G₀W₀@r2SCAN predicts that AgSbSO2F6 (P21/c) has a calculated Eg,dir − Eg (G0W0, no excitonic effects) of 0.08 eV.